Ca4MnO5 (space group C2/m), ion: O, by: vacancy, directions: 3 by a search for hops corrected in HSE06 (with a learned potential, which alone relaxed some or all structures) (remark: here with no correction for the supercell's size) → E_m(V_O) for 3D percolation (HSE06) 2.12 eV
Mg2Cu3Zn (space group R-3m) by r²SCAN+rVV10 → V/N 14.3 Å³ per atom